Computed values

Crystal & Case & Method & Remark & Transition level ε(+/-) measured from the VBM [eV] & Transition level ε(+/-) measured down from the CBM [eV] \\
\hline
tetragonal HfO2 & Y-for-Hf substitution & r2SCAN with HSE06 band edges & less sure for a partly filled d or f shell; the host's gap may be too narrow; the carriers probably lie mostly on the host's atoms; set by a bond between the host's own atoms, which hardly bind the guest; this method missed its lab check & 1.33 & 5.03 \\